Computed values

Crystal, Space group, Theory, Bulk modulus B_0 [GPa]
Ga1 Hf1 Pt1, "P-62c, hexagonal", r2SCAN, 179
In1 Sc1 Se2, "R-3m, rhombohedral", r²SCAN+rVV10, 48
Hf2 Pd1 Sb3, "P-4m2, tetragonal", r2SCAN, 110
Co2 Mg3 Nd4, "P2/m, monoclinic", LDA, 50
ZrSi2, Cmcm, r2SCAN, 130
O15 Rb2 Si6 Ti1, "Cc, monoclinic", r2SCAN, 41
Mn1 Pd7, "Fm-3m, cubic", r2SCAN, 175
N1 Zn3 Zr3, "Fd-3m, cubic", r²SCAN+rVV10, 144
Ga6 La1 Pt4, "P-6m2, hexagonal", r²SCAN+rVV10, 149
In36ReTe18Se17, P3m1, r²SCAN+rVV10, 29
Ag24 Rh1 Sn7, "Imm2, orthorhombic", r2SCAN, 93
TaNb2W2, I4/mmm, r2SCAN, 229